Within DFT (LDA), NbTi2TaSi4 (Pmmm) (at 16 GPa) is found to have a near-Fermi-level density of states (DOS, window half-width ≈ 0.2 eV) of 0.518 states/eV per atom.
ordered TiSi0.5Ge0.5 (Pmmm, #47) (biaxially strained by -0.5% in the (001) plane) was studied in PET-OMat-S (machine-learned potential), where its energy relative to the unstrained structure equals 0.638 meV/atom and its ⟨σ∥⟩ (tension positive) equals -1.306 GPa.
AlAsGaN (P3m1, #156) (biaxially strained by -1% in the (0001) plane) was studied in PBE+D3, where its V/N equals 16 A^3/atom.
HfMoN3Ti (P3m1, #156) (biaxially strained by -4.5% in the (11-20) plane) was studied in DFT-PBEsol, where its near-Fermi-level density of states (DOS, window half-width ≈ 0.2 eV) equals 0.455 states/eV per atom, its energy relative to the unstrained structure equals 61.50 meV/atom and its ⟨σ∥⟩ (tension positive) equals -17.31 GPa.